Computed values

Sr3Au2Ga4 (C2/m), (010) surface, 6.7 Å film by DFT-r2SCAN -> mean NN distance 2.770 Å, geometric slab thickness excluding atomic radii 5.918 Å, separation of the closest pair of atoms 2.431 Å
monoclinic Fe2PdNi6 (C2/m, no. 12), (001) face, 7.1 Å film by DFT-PBEsol -> mean NN distance 2.395 Å, geometric slab thickness excluding atomic radii 6.130 Å, separation of the closest pair of atoms 2.346 Å
rhombohedral Zr2Ti2C3N (R-3m, no. 166), (11-20) face, 6.3 Å film by DFT-r2SCAN -> mean NN distance 2.061 Å, geometric slab thickness excluding atomic radii 4.825 Å, separation of the closest pair of atoms 1.960 Å
rock-salt ZnO (Fm-3m), (110) surface, 7.6 Å film by DFT-r2SCAN -> mean NN distance 2.061 Å, geometric slab thickness excluding atomic radii 5.925 Å, separation of the closest pair of atoms 2.041 Å
orthorhombic BaCo2Ga5 (Immm, no. 71), (010) face, 6.9 Å film by DFT-r2SCAN -> mean NN distance 2.431 Å, geometric slab thickness excluding atomic radii 5.723 Å, separation of the closest pair of atoms 2.239 Å
YScPd (P-62m), (10-10) surface, 18.3 Å film by DFT-r2SCAN -> mean NN distance 2.737 Å, geometric slab thickness excluding atomic radii 17.11 Å, separation of the closest pair of atoms 2.524 Å
hexagonal VMo2CrN4 (P-6m2, no. 187), (11-20) face, 5.5 Å film by DFT-r2SCAN -> mean NN distance 1.962 Å, geometric slab thickness excluding atomic radii 4.043 Å, separation of the closest pair of atoms 1.893 Å
orthorhombic AuCu5 (Cmmm, no. 65), (100) face, 5.5 Å film by DFT-r2SCAN -> mean NN distance 2.514 Å, geometric slab thickness excluding atomic radii 3.837 Å, separation of the closest pair of atoms 2.463 Å
BaLa2Zn3 (P4/mmm), (110) surface, 8.0 Å film by DFT-r2SCAN -> mean NN distance 3.173 Å, geometric slab thickness excluding atomic radii 6.143 Å, separation of the closest pair of atoms 3.058 Å
tetragonal Zn2SiO4 (zinc silicate) (I-42m, no. 121), (100) face, 7.1 Å film by DFT-r2SCAN -> mean NN distance 1.700 Å, geometric slab thickness excluding atomic radii 6.698 Å, separation of the closest pair of atoms 1.596 Å
Pd5Ag (Cmmm), (010) surface, 11.7 Å film by DFT-r2SCAN -> mean NN distance 2.765 Å, geometric slab thickness excluding atomic radii 9.870 Å, separation of the closest pair of atoms 2.758 Å
BaFeSi3, (100)-oriented slab, about 8 Å thick (on the ordered crystal's own axes), with Cu for the outermost Fe by DFT-PBEsol -> mean NN distance 2.499 Å, vertical distance between the top and bottom atoms 6.877 Å, separation between a replacement atom and the closest atom in the rest of the thin film 2.385 Å